Calculated properties

PdBaS$_2$O$_6$ (C2/c, #15), on the lattice of BaPdSe2O6 by DFT (r2SCAN) => average distance from each atom to its closest neighbor 1.723 angstrom, S-site bond length averaged over the 3 nearest neighbours 1.556 angstrom
Ti4NbMo3N4 (I4mm) by DFT (r2SCAN) => mean atomic volume 12 Å³ per atom
Sn$_2$ZnMgSe$_3$Te (Cm, #8) by DFT (r2SCAN) (remark: doubtful) => average electron effective mass 0.22 m₀
RbAsCl$_3$F (P1, #1) by SevenNet-l3i5 (machine-learned potential) (remark: doubtful: it relaxed to a cell whose proportions differ from the given one's by over 8%) => mean atomic volume 31 Å³ per atom